DFT results

- lithium astatide (LiAt) [P6₃mc]: the relaxation of a second structure type (r2SCAN+rVV10) computed Kohn–Sham gap of the NaCl-type polymorph relative to the original structure -0.20 eV, ΔV/V_0 (original phase → B1) -17.1 %
- wurtzite cadmium(II) oxide [P6₃mc]: the relaxation of a second structure type (r2SCAN) computed Kohn–Sham gap of the NaCl-type polymorph relative to the original structure -0.08 eV, ΔV/V_0 (original phase → B1) -19.8 %
- AlN [F-43m]: the relaxation of a second structure type (r2SCAN+rVV10) computed Kohn–Sham gap of the NaCl-type polymorph relative to the original structure 1.63 eV, ΔV/V_0 (original phase → B1) -21.1 %
- MgTe [F-43m]: the relaxation of a second structure type (r2SCAN+rVV10) computed Kohn–Sham gap of the NaCl-type polymorph relative to the original structure -2.12 eV, ΔV/V_0 (original phase → B1) -22.1 %